monoclinic F₅LaRa (C2/c) was studied in DFT (r2SCAN), where its computed minimum direct band gap equals 7.49 eV and its computed electronic band gap Eg with SOC included equals 7.35 eV. Within DFT (r2SCAN), Mn4ZnSiC2 (P-6m2) is found to have a formation energy from the elements of -0.10 eV/atom. Within DFT (r2SCAN), Y2Co3Ni (R-3m) is found to have an incompressibility of 112 GPa. orthorhombic AgCu₂Pd₂Y (Imm2) was studied in DFT (r2SCAN), where its shear elastic modulus equals 52.7 GPa, its Young's modulus equals 139 GPa, its Poisson's ratio ν equals 0.32, its ρ equals 9.19 g/cm3, its bulk modulus of elasticity equals 131 GPa and its elastic anisotropy index Aᵁ equals 0.18. rhombohedral P₃STe₄Y₈ (R3̄m) was studied in r²SCAN+rVV10, where its incompressibility equals 79 GPa. orthorhombic MoNb₁₄Ru (Cmmm) was studied in DFT (r2SCAN), where its real relative permittivity (n² − k²) at 633 nm equals -5.6 and its imaginary permittivity ε″ at 633 nm equals 26. Within r²SCAN+rVV10, triclinic CrGa₂S₄ (P1̄) is found to have a mean Ga Bader volume of 12.7 Å^3, a mean Cr Bader volume of 10.8 Å^3 and a mean S Bader volume of 26.1 Å^3. Within hybrid DFT (HSE06), orthorhombic GeSi₂Y₂ (Immm) is found to have a computed band gap Eg of 0.00 eV.